Simulation summary

r2SCAN+rVV10 with HSE06 band edges predicts that an As(i) center in orthorhombic Ga5As3Se3 in Pmm2 (remark: further charges may be stable) has a number of unpaired electrons per defect of charge +3 of 0.00, a number of unpaired electrons per defect of charge +1 of 0.00, a number of unpaired electrons per defect of charge 0 of 1 and a number of unpaired electrons per defect of charge -1 of 0.00.
r2SCAN with HSE06 band edges predicts that a F(O) center in tetragonal CaAu2O4 in I41/a (remark: further charges may be stable) has a number of unpaired electrons per defect of charge +1 of 0.00, a number of unpaired electrons per defect of charge 0 of 1 and a number of unpaired electrons per defect of charge -1 of 0.00.